DFT results

PBEsol+U+V run on monoclinic Cl6 K2 Mn1 Pd1 (space group P21/c), element: Pd finished: average Hubbard interaction ⟨U⟩ by the linear-response (LR) method = 5.88 eV, mean extended Hubbard parameter V for metal–ligand pairs (linear response) = 0.71 eV, PBEsol+U+V d-orbital weight at the VBM = 18 %
PBEsol+U+V run on Mg2NiCo2O5 (space group P-1), element: Co finished: average Hubbard interaction ⟨U⟩ by the linear-response (LR) method = 6.87 eV, mean extended Hubbard parameter V for metal–ligand pairs (linear response) = 0.62 eV, PBEsol+U+V d-orbital weight at the VBM = 16 %
PBEsol+U+V run on ZnFe3O6 (space group R3), element: Fe finished: average Hubbard interaction ⟨U⟩ by the linear-response (LR) method = 6.61 eV, mean extended Hubbard parameter V for metal–ligand pairs (linear response) = 1.19 eV, PBEsol+U+V d-orbital weight at the VBM = 12 %
PBEsol+U+V run on tetragonal O6 Sb1 V2 (space group P42/mnm), element: V finished: average Hubbard interaction ⟨U⟩ by the linear-response (LR) method = 6.63 eV, mean extended Hubbard parameter V for metal–ligand pairs (linear response) = 1.29 eV, PBEsol+U+V d-orbital weight at the VBM = 27 %
PBEsol+U+V run on orthorhombic Fe1 O3 Rb2 (space group Cmcm), element: Fe finished: average Hubbard interaction ⟨U⟩ by the linear-response (LR) method = 7.12 eV, mean extended Hubbard parameter V for metal–ligand pairs (linear response) = 1.39 eV, PBEsol+U+V d-orbital weight at the VBM = 12 %
PBEsol+U+V run on monoclinic F14 Fe5 (space group C2), element: Fe finished: average Hubbard interaction ⟨U⟩ by the linear-response (LR) method = 6.02 eV, mean extended Hubbard parameter V for metal–ligand pairs (linear response) = 1.30 eV, PBEsol+U+V d-orbital weight at the VBM = 79 %
PBEsol+U+V run on tetragonal Cl6 Mn1 Ni1 Rb2 (space group P4/mmm), element: Ni finished: average Hubbard interaction ⟨U⟩ by the linear-response (LR) method = 6.84 eV, mean extended Hubbard parameter V for metal–ligand pairs (linear response) = 0.41 eV, PBEsol+U+V d-orbital weight at the VBM = 3 %
PBEsol+U+V run on Co2(PO4)F (space group I41/amd), element: Co finished: average Hubbard interaction ⟨U⟩ by the linear-response (LR) method = 7.81 eV, mean extended Hubbard parameter V for metal–ligand pairs (linear response) = 1.07 eV, PBEsol+U+V d-orbital weight at the VBM = 11 %